{"compound": "clean (100)-oriented tungsten surface", "system": "one impact of a neutral 15 eV He atom, incident along the normal, on a line that passes 0.46 Å from W at the top and 1.80 Å from W 1.5 Å below the top, slab at 0 K", "method": "r2SCAN molecular dynamics", "remark": "not checked against measurements; one trajectory, not a mean", "number of the slab's bonds left broken": 0.00}